{"formula": "Mo₂PrKO₈", "sg": "C2/c", "xc": "hybrid DFT (HSE06)", "ΔH_f [eV/atom]": -2.41}
{"formula": "ZnCdTe₂", "sg": "I-42d", "xc": "hybrid DFT (HSE06)", "calculated minimum direct band gap [eV]": 1.79, "calculated E_gap with SO coupling [eV]": 1.49}
{"formula": "RbH₂I₃O₉", "sg": "P1", "xc": "DD-r2SCANH with spin-orbit coupling", "calculated band gap [eV]": 5.82}
{"formula": "BiGdSe₃", "sg": "R3m", "xc": "r2SCAN+rVV10", "maximum magnetic moment on an individual atom [Bohr magnetons]": 6.98, "saturation magnetisation μ_0M_s [T]": 0.00, "FM stabilisation energy against the most favourable competing order [meV per magnetic atom]": -1}
{"formula": "GaScO₃", "sg": "P6₃cm", "xc": "the study of doping limits (r2SCAN, against HSE06's band edges)", "n-type dopability limit below the conduction-band minimum (CBM) [eV]": 0.21, "p-type doping limit relative to the valence band maximum [eV]": 1.31, "min(n-type doping limit below CBM, p-type doping limit above VBM) [eV]": 0.21}
{"formula": "RuB", "sg": "P-6m2", "case": "dilute Pd solute", "xc": "DFT (r2SCAN)", "heat of solution of palladium on the ruthenium sublattice [eV]": 0.99, "ΔH_sol(Pd on Ru site) at saturation [eV]": 1.23, "Pd_Ru defect relaxation volume ΔV_rel [Å³]": 1.6}
{"formula": "zinc-blende GaP", "xc": "DFT (r2SCAN)", "ΔH_f [eV/atom]": -0.53, "expt.": "formation enthalpy -102 kJ/mol (cubic)"}
{"formula": "Ni₂ZrCaAs₂", "sg": "P6₃/mmc", "xc": "DFT (r2SCAN)", "atomic volume [A^3/atom]": 17.5}
{"formula": "white tin (Sn)", "xc": "DFT (r2SCAN)", "net spin moment [μB per atom]": 0.00}
{"formula": "GdFeO3-type GaTbO₃", "case": "spin polarization neglected", "xc": "r2SCAN+rVV10", "remark": "4f levels left out", "calculated band gap [eV]": 4.75}
{"formula": "Pb₇Rb₂₄AsF₄₈", "sg": "P1", "xc": "DFT (r2SCAN)", "bulk elastic modulus [GPa]": 25}
{"formula": "Cu16Ga15BTe16S16", "sg": "P1", "xc": "r2SCANh", "net spin moment [μB per atom]": 0.00}
{"formula": "IrMo₂B₂", "sg": "Pnnm", "case": "(221) face", "xc": "BEEF-vdW, on RPBE's structures", "ΔE_CO* (BEEF-vdW) [eV]": -1.68}
{"formula": "TbSe₂", "sg": "P4/nmm", "xc": "DFT (r2SCAN)", "remark": "4f moments left out", "net spin moment [μB per atom]": 0.00}
{"formula": "Ir₂LaAs₂", "sg": "P4/nmm", "case": "(102) face", "xc": "r2SCAN+rVV10", "work function [eV]": 4.16}
{"formula": "CuAg₂PS₄", "sg": "I-4", "xc": "an optimally tuned hybrid (PBE-based, with a spin-orbit correction)", "calculated E_g^dir − E_g (optimally tuned hybrid) [eV]": 0.18}
{"formula": "ZrSnO3", "sg": "R-3", "xc": "DFT (r2SCAN)", "atomic volume [A^3/atom]": 18.2}
{"formula": "spinel Al₂CdS₄", "case": "(311) face", "xc": "DFT (r2SCAN)", "γ_surf [J/m^2]": 0.61}
{"formula": "ZrHf₅Sr₂₄O₃₆", "sg": "P-3", "xc": "DFT (r2SCAN)", "bulk elastic modulus [GPa]": 96}
{"formula": "Mg₄Te₃Se", "sg": "Pmm2", "xc": "HSE06+D3", "calculated band gap [eV]": 2.98}
{"formula": "As₄Se₃S₃", "sg": "Pmc2₁", "xc": "G0W0 with spin-orbit coupling", "calculated band gap [eV]": 1.27, "expt.": "As4Se3S3 (amorphous): optical gap 2.0 eV"}
{"formula": "ZnNi₂Ge₂", "sg": "P-3m1", "xc": "DFT (r2SCAN)", "calculated density [g/cm3]": 7.95, "energy relative to the most stable decomposition products [meV atom⁻¹]": 26, "cohesive energy per atom [eV/atom]": 3.91, "electronic density of states at the Fermi level N(E_F) [per eV per atom]": 0.23}
{"formula": "Cr₃B₄", "sg": "Immm", "xc": "DFT (PBEsol)", "ΔH_f [eV/atom]": -0.51, "expt.": "formation enthalpy -281.2 kJ/mol (orthorhombic, 298 K)"}
{"formula": "Sn₂SrO₃", "sg": "Pcca", "case": "substitutional scandium impurity at the tin site (Sc(Sn))", "xc": "the study of a defect in HSE06 (with r2SCAN+rVV10's lattice and size correction)", "donor ionisation energy E_C − E_D calculated with HSE06 [eV]": 0.61, "acceptor transition level of the defect above the valence band maximum (HSE06) [eV]": 2.74, "HSE06 trap depth of the deepest defect level, relative to the nearest band edge [eV]": 0.61}